Simulation summary

[DFT (r2SCAN)] FeB-type PtY: bulk modulus = 111 GPa